DFT results

According to HSE06 + spin-orbit coupling, p-type carriers in Sb2S3 [R-3m] has a thermoelectric power at 900 K and a carrier density of 1e+18 cm⁻³ of 227 μV K⁻¹, a thermoelectric power at 900 K and a carrier density of 1e+19 cm⁻³ of 504 μV K⁻¹, a thermoelectric power at 900 K and a carrier density of 1e+20 cm⁻³ of 326 μV K⁻¹ and a thermoelectric power at 900 K and a carrier density of 1e+21 cm⁻³ of 153 μV K⁻¹.
According to HSE06 + spin-orbit coupling, p-type carriers in rock-salt CaSe has a thermoelectric power at 900 K and a carrier density of 1e+18 cm⁻³ of 629 μV K⁻¹, a thermoelectric power at 900 K and a carrier density of 1e+19 cm⁻³ of 432 μV K⁻¹, a thermoelectric power at 900 K and a carrier density of 1e+20 cm⁻³ of 240 μV K⁻¹ and a thermoelectric power at 900 K and a carrier density of 1e+21 cm⁻³ of 98 μV K⁻¹.